Simulation summary

monolayer WSeS stacked on monolayer ZrSe2; r2SCAN+rVV10; interlayer adhesion energy: 15.6 meV/Å^2; vdW gap width: 3.39 Å; potential step due to the interface dipole: -0.0496 eV
monolayer MoTeSe stacked on monolayer HfSe2; r2SCAN+rVV10; interlayer adhesion energy: 15.5 meV/Å^2; vdW gap width: 3.48 Å; potential step due to the interface dipole: -0.0234 eV
Mg(OH)2 on Mo0.5W0.5S2; r2SCAN+rVV10; interlayer adhesion energy: 15.2 meV/Å^2; vdW gap width: 2.41 Å; potential step due to the interface dipole: -0.181 eV
monolayer SrFI stacked on monolayer SnS; r2SCAN+rVV10; interlayer adhesion energy: 11.9 meV/Å^2; vdW gap width: 3.63 Å; potential step due to the interface dipole: -0.174 eV
monolayer MoSTe stacked on monolayer WSe2; r2SCAN+rVV10; interlayer adhesion energy: 17.9 meV/Å^2; vdW gap width: 3.74 Å; potential step due to the interface dipole: -0.0718 eV
monolayer MoSSe stacked on monolayer MoSi2N4; r2SCAN+rVV10; interlayer adhesion energy: 19.0 meV/Å^2; vdW gap width: 3.38 Å; potential step due to the interface dipole: 0.140 eV
monolayer PbO stacked on monolayer ZnPS3; r2SCAN+rVV10; interlayer adhesion energy: 10.9 meV/Å^2; vdW gap width: 3.75 Å; potential step due to the interface dipole: -1.61e-06 eV
AlOCl on PtSSe; r2SCAN+rVV10; interlayer adhesion energy: 11.5 meV/Å^2; vdW gap width: 3.47 Å; potential step due to the interface dipole: -0.124 eV
CH on PtS2; r2SCAN+rVV10; interlayer adhesion energy: 13.9 meV/Å^2; vdW gap width: 2.70 Å; potential step due to the interface dipole: -0.128 eV
monolayer ScOBr stacked on monolayer HfS2; r2SCAN+rVV10; interlayer adhesion energy: 10.9 meV/Å^2; vdW gap width: 3.44 Å; potential step due to the interface dipole: -0.0585 eV
monolayer PbI2 stacked on monolayer MoSTe; r2SCAN+rVV10; interlayer adhesion energy: 12.0 meV/Å^2; vdW gap width: 3.87 Å; potential step due to the interface dipole: -0.0176 eV
monolayer MoxW1−xTe2 (x = 0.75) stacked on monolayer WTeS; r2SCAN+rVV10; interlayer adhesion energy: 17.7 meV/Å^2; vdW gap width: 3.60 Å; potential step due to the interface dipole: -0.129 eV
monolayer WTeS stacked on monolayer In2Se3-tet; r2SCAN+rVV10; interlayer adhesion energy: 14.9 meV/Å^2; vdW gap width: 3.38 Å; potential step due to the interface dipole: 0.0229 eV
SnSe2 on ZrNCl; r2SCAN+rVV10; interlayer adhesion energy: 12.1 meV/Å^2; vdW gap width: 3.46 Å; potential step due to the interface dipole: 0.0560 eV
MgBr2 on WTe2; r2SCAN+rVV10; interlayer adhesion energy: 11.9 meV/Å^2; vdW gap width: 3.72 Å; potential step due to the interface dipole: -0.114 eV
monolayer MoxW1−xSe2 (x = 0.25) stacked on monolayer MoS2; r2SCAN+rVV10; interlayer adhesion energy: 17.6 meV/Å^2; vdW gap width: 3.48 Å; potential step due to the interface dipole: -0.0510 eV
monolayer MgBr2 stacked on monolayer BiOI; r2SCAN+rVV10; interlayer adhesion energy: 9.84 meV/Å^2; vdW gap width: 3.69 Å; potential step due to the interface dipole: -0.0588 eV
monolayer HfS2 stacked on monolayer Bi2Se3; r2SCAN+rVV10; interlayer adhesion energy: 13.5 meV/Å^2; vdW gap width: 3.32 Å; potential step due to the interface dipole: 0.0413 eV
monolayer LaOBr stacked on monolayer SnS2; r2SCAN+rVV10; interlayer adhesion energy: 10.8 meV/Å^2; vdW gap width: 3.44 Å; potential step due to the interface dipole: -0.0453 eV
monolayer WS2 stacked on monolayer ZrSe2; r2SCAN+rVV10; interlayer adhesion energy: 15.8 meV/Å^2; vdW gap width: 3.41 Å; potential step due to the interface dipole: -0.0568 eV
monolayer WSe2 stacked on monolayer BiClTe; r2SCAN+rVV10; interlayer adhesion energy: 13.8 meV/Å^2; vdW gap width: 3.66 Å; potential step due to the interface dipole: -0.0144 eV
monolayer WSe2 stacked on monolayer MoxW1−xTe2 (x = 0.5); r2SCAN+rVV10; interlayer adhesion energy: 17.4 meV/Å^2; vdW gap width: 3.73 Å; potential step due to the interface dipole: 0.0479 eV
monolayer WTeS stacked on monolayer GaSe; r2SCAN+rVV10; interlayer adhesion energy: 14.9 meV/Å^2; vdW gap width: 3.37 Å; potential step due to the interface dipole: 0.0592 eV
monolayer BN stacked on monolayer MoSTe; r2SCAN+rVV10; interlayer adhesion energy: 17.2 meV/Å^2; vdW gap width: 3.73 Å; potential step due to the interface dipole: -0.168 eV
SnS on MoSi2N4; r2SCAN+rVV10; interlayer adhesion energy: 17.7 meV/Å^2; vdW gap width: 3.43 Å; potential step due to the interface dipole: 0.215 eV
monolayer ZrSeS stacked on monolayer PtSeS; r2SCAN+rVV10; interlayer adhesion energy: 14.1 meV/Å^2; vdW gap width: 3.28 Å; potential step due to the interface dipole: -0.0139 eV
BiOCl on WSeTe; r2SCAN+rVV10 (remark: unreliable, as it has next to no gap); interlayer adhesion energy: 14.0 meV/Å^2; vdW gap width: 3.59 Å; potential step due to the interface dipole: -0.0211 eV
monolayer PdSe2 stacked on monolayer MoSe2; r2SCAN+rVV10; interlayer adhesion energy: 16.1 meV/Å^2; vdW gap width: 3.35 Å; potential step due to the interface dipole: 0.0290 eV
monolayer GaSe stacked on monolayer MoO3; r2SCAN+rVV10 (remark: unreliable, as it has next to no gap); interlayer adhesion energy: 9.50 meV/Å^2; vdW gap width: 3.08 Å; potential step due to the interface dipole: -0.858 eV
monolayer CdBr2 stacked on monolayer ZrSeS; r2SCAN+rVV10; interlayer adhesion energy: 11.1 meV/Å^2; vdW gap width: 3.40 Å; potential step due to the interface dipole: -0.0571 eV
monolayer MoSeS stacked on monolayer MoxW1−xSe2 (x = 0.75); r2SCAN+rVV10; interlayer adhesion energy: 17.4 meV/Å^2; vdW gap width: 3.46 Å; potential step due to the interface dipole: 0.00387 eV
WTeS on WSeTe; r2SCAN+rVV10; interlayer adhesion energy: 18.2 meV/Å^2; vdW gap width: 3.61 Å; potential step due to the interface dipole: 0.149 eV